Calculated properties

Within r2SCAN, monoclinic intermetallic Ba2Zn3In2 (C2/m) is found to have a hyperbolic window width of 0.00 eV and an average interband contribution to Im(ε) in the 800–2500 nm range of 29.
Within r2SCAN, rhombohedral Ba3Rh6PtB2 (barium rhodium platinum boride) (R-3m) is found to have a hyperbolic window width of 0.00 eV and an average interband contribution to Im(ε) in the 800–2500 nm range of 43.